First-principles data

Crystal  Symmetry  System  Theory  Ionization potential [eV]
C12H8Ag2N4  C2/c, monoclinic  (100)-oriented surface, half a plane of Ag termination above N, from the bulk band edges  HSE  6.15
C4H8Cl2NpO3  C2/c, monoclinic  (110)-oriented surface, H (out of HC) termination above H, C, half a plane of H, half a plane of C, half a plane of H, C, O, C (out of HC) and O, from the bulk band edges  r2SCAN+rVV10  5.89
HfTi2Ni4Sb4  I-42m  (101) surface, ending in Sb over Ni, from the bulk band edges  HSE  5.02
Cs1 O6 U1 V1  P21/c, monoclinic  (100)-oriented surface, Cs termination above O, from the bulk band edges  HSE  6.30